First-principles data

[GGA-PBEsol] Ni₃AgCu₂Au₂ (space group R3m, No. 160): volume = 13 Å³/atom
[optB88-vdW] ScInCr₂O₈ (space group P-3m1, No. 164): volume = 16 Å³/atom